{"compound": "hydroxyl-terminated beta-Ga₂O₃ (010) surface carrying 5.8 OH/nm² at terminal sites and 5.8 OH/nm² at bridging sites", "system": "N atom (in H3N2; bonded to 2 H and N; accepting an H bond from O, donating an H bond to O) of the adsorbed product of the step OH* + N2H4 → NHNH2* + H2O, θ = 0.73 nm⁻²", "method": "PBEsol ΔSCF on r2SCAN+rVV10 geometries", "remark": "not checked against measurements; the product may have lower forms", "ΔBE(N 1s) vs. N bonded to 2 H and N in N₂H₄(g) [eV]": -1.28}
{"compound": "cubic hafnium carbide (HfC)", "space_group": "Fm3̄m, no. 225", "system": "iridium diffusion by exchange with a vacancy, Hf sublattice, paired with V_Hf, rich limits at the elemental references or the onset of spontaneous vacancy formation, other compounds not considered", "method": "r2SCAN meta-GGA", "remark": "this method missed its lab check; diffusion in real samples may be far faster", "activation energy of diffusion with equilibrium vacancies, Hf-rich [eV]": 12.53, "activation energy of diffusion with equilibrium vacancies, C-rich [eV]": 11.09}
{"compound": "amorphous phase of In-Ga-Zn-O with 1:4:1 cation stoichiometry", "system": "Ga atom (bonded to 5 O; 2.55 Å from the defect) at interstitial H (charge +1; as a hydroxyl; nearest metals Zn at 2.5 Å, Ga at 2.6 Å, In at 2.6 Å, Ga at 2.8 Å and Ga at 2.8 Å)", "method": "LAK on r2SCAN geometries", "remark": "such values missed their lab check; a learned potential made the glass; includes a lasting rearrangement of the glass", "⁷¹Ga quadrupole coupling constant (C_Q) [MHz]": 25.5}
{"compound": "hexagonal lanthanum oxide", "space_group": "P3̄m1, no. 164", "system": "silicon–vacancy defect pair (Si_La–V_O), charge +3, at a 4-fold site of O, 6-fold site of O and a 4-fold site of O, C1 symmetry, local vibrational mode: the 2nd highest of 4", "method": "HSE06 at r2SCAN's lattice", "remark": "its lab check passed, but had no case like this", "harmonic vibrational frequency [cm-1]": 833}
{"compound": "near-interface V_Si at SiO₂/relaxed Si₀.₅Ge₀.₅(001)", "system": "depth in Si₀.₅Ge₀.₅ = 4.9 Å relative to interface 2, first-shell neighbours 2×Ge, 2×Si", "method": "HSE06 hybrid DFT", "remark": "one site in one model; a metastable level; a nearby site is lower; a lower state of another sort isn't counted; this method missed its lab check", "defect transition level (0/-1) above E_V of Si₀.₅Ge₀.₅ [eV]": 0.56, "depth of the (0/-1) level below the Si₀.₅Ge₀.₅ conduction band minimum [eV]": 0.37, "ε(0/-1) − E_VBM, a-SiO₂ [eV]": 4.81, "(0/-1) charge transition level below the CBM of amorphous SiO₂ [eV]": 2.66}
{"compound": "amorphous In-Ga oxide (In:Ga = 2:1)", "system": "In atom (with a share of the trapped electrons; neighbours O at 2.07, 2.12 and 2.21 Å; nearest metal Ga at 2.58 Å; 1.93 Å from the defect) at an O vacancy holding one H (charge -1; as H on metal; the missing O was bonded to 2 In and 2 Ga; nearest metals In at 1.9 Å, Ga at 1.9 Å, Ga at 2.1 Å, In at 2.6 Å and Ga at 3.5 Å)", "method": "HSE06 ΔSCF on r2SCAN geometries", "remark": "not checked against measurements; a learned potential made the glass; metals trap two of the electrons, and in HSE06 such forms are almost never as stable as charge +1; without the cell's charged background, about 0.2 eV higher per unit of positive charge", "In 3d core-level binding energy shift relative to the In average in the defect-free film [eV]": -0.37}
{"compound": "reaction ScCp2* → Sc(Cp)* + (Cp)* on Sc/Si-terminated ScSi(010) (axes c < a < b)", "method": "optB88-vdW//rev-vdW-DF2", "remark": "this method puts whole depositions too far uphill", "ΔE_rxn (species adsorbed separately) [eV]": 0.82}
{"compound": "interstitial Ga near the a-Al₂O₃/a-InGaZn₄O₇ interface", "system": "d = 4.6 Å from interface 2 into a-Al₂O₃, bonding: 4 O (q = +3), 1 O (q = +1)", "method": "HISS", "remark": "one site in one model; one charge is only metastable; includes a wider rearrangement of the stack; the defect moves or rebonds away from this site; not converged with the cell's size; its depth differs with its charge; the same calculation in HSE06 missed its lab check", "ε(+3/+2) − E_VBM, a-InGaZn₄O₇ [eV]": 6.02, "ε(+3/+1) − E_VBM, a-InGaZn₄O₇ [eV]": 4.51}